Calculated properties

Ba7Al13 in P-3m1, No. 164, In substituting for Al (In_Al) (11-fold site), on 1 of 26 sublattice sites by DFT-r2SCAN → density of states N(E) averaged over approximately EF ± 0.4 eV 0.438 states/eV per atom
GaAl2P3 in C2221, (110) surface, 5.2 Å film by r2SCAN+SOC (remark: doubtful: it includes the strain energy of another functional's geometry) → surface energy γ 1.14 J/m²